First-principles data

oxygen interstitial (O_i) in amorphous In-Ga oxide with In:Ga = 1:2, mean over 4 sites with 2 In + 1 Ga around the defect's anion by HSE06 (remark: a learned potential made the glass; not checked against measurements; it may sooner change its charge at some sites; a lower hop is often missed) -> lowest single-hop barrier (charge -2, the spare oxide ion moves on) 1.05 eV
substitutional F at the O site in a-InGaZnO with In:Ga:Zn = 1:3:2, averaged across sites by r2SCAN (remark: a learned potential made the glass; not checked against measurements; a lower hop is often missed; one hop doesn't show how mobile it is; the sites that gave a value needn't be typical) -> lowest single-hop migration barrier of F, charge +1 1.62 eV